Simulation summary

1. Si(100)-(2×1), with one Cl on each dimer atom versus amorphous SiO2 with 4.1 OH per nm², initial uptake of Si3H8 with no inhibitor, precursor at 10 Pa: transition-state theory on rev-vdW-DF2//r2SCAN+rVV10 (no better than guessing on published processes) (remark: this method missed its lab check on sticking probabilities; first steps on ideal surfaces, not a film's selectivity; one patch of a glass that a learned potential made; the limits are for a further step that takes 1 s or no time; the slab has a lower form; this approach missed its lab check on selectivity; uptake on Cl-terminated Si is rough) lower-limit uptake-rate ratio of chlorine-passivated silicon to SiO2 at 400 °C (log10 scale) -4.0, lower-limit uptake-rate ratio of chlorine-passivated silicon to SiO2 at 500 °C (log10 scale) -3.5, lower-limit uptake-rate ratio of chlorine-passivated silicon to SiO2 at 600 °C (log10 scale) -3.1, upper limit of log10 selectivity (ratio of uptake rates) for Cl-terminated Si over SiO2 at 400 °C -2.5, upper limit of log10 selectivity (ratio of uptake rates) for Cl-terminated Si over SiO2 at 500 °C -2.1, upper limit of log10 selectivity (ratio of uptake rates) for Cl-terminated Si over SiO2 at 600 °C -1.8